Computed values

SmBiW2O9 (Pnma, #62) | DFT-LDA | formation energy: -2.6 eV atom⁻¹